Calculated properties

lead pyrosulfate (PbS2O7) [C2/c, No. 15]; GGA-PBE; total magnetic moment per atom: 0.0 μB per atom
LiZn2InSe4 [Pmn21, No. 31]; the Wannier-Mott model (on r2SCAN's masses and permittivity); calculated exciton binding energy included in the optical gap: 0.05 eV